First-principles data

1. perovskite BaZrO₃ with 1 Bi and 1 Li both substituting for Ba per 8 formula units, lowest-energy config. found, stress = 0, SG P4mm, pseudocubic a ≤ b ≤ c: r2SCAN+rVV10 (remark: not checked against measurements; the cell is polar, so this may be a frozen ferroelectric's response; includes local shifts around the defects) ionic polarization from formal charges 21.9 μC/cm²
2. sinoite (disilicon dinitride oxide), N_O-N_O, charge -1, spin 1/2, about Cs symmetry, nucleus: Si with 1 O at 1.62 Å and 3 N at 1.72 Å, 4.17 Å from the atom with the most spin, mean of 2 alike: PBEsol on HSE06 geometries (remark: this charge is never the stable one) net spin on the atom (in its Voronoi cell) 0.004 electrons